DFT results

r2SCAN+rVV10 predicts that gold-197 Mössbauer spectra of gold gallium telluride AuGa$_5$Te$_8$ (C2) has an Au quadrupole splitting of 0.24 mm/s, a principal component of the electric field gradient at the gold site of 2.19 ×10²¹ V/m² and an asymmetry parameter of the electric field gradient at Au of 0.40.